[DFT (r2SCAN)] CoGe (P2_1/c, No. 14), (011)-oriented surface: workfunction = 4.82 eV
[DFT (r2SCAN)] BiBeRuO5 (P-1, No. 2): B0 = 136 GPa
[PBEsol+DMFT at 600 K] RuO3 (R-3c, No. 167), double counting: following, bands: pbesol, kelvin: 600: magnetic-ion contribution to the states at the poorer edge of the DMFT gap (0 if there is no gap or a wide band sets it) = 0.00 %
[hybrid DFT (HSE06)] ZrO2 (P4/nmm, No. 129): calculated band gap = 4.11 eV [measured: ZrO2 (phase not stated): band gap = 5.8 eV]
[DFT (r2SCAN)] ScNb2Se (P4/nmm): formation energy from the elements = -0.74 eV/atom
[DFT (r2SCAN)] FeNiB (Fmmm, No. 69): formation energy from the elements = -0.25 eV/atom
[r2SCAN+rVV10] HgSnAs2 (I-42d, No. 122): volume = 28.1 Å3/atom
[DFT (r2SCAN)] Fe9Sn (C2/m, No. 12): magnetic moment = 2.33 μB per atom